Computed values

Formula	Space group	Theory	N(EF) [per eV per atom]
tetragonal CoNi₂Ga₄	I4/mmm	r²SCAN	0.40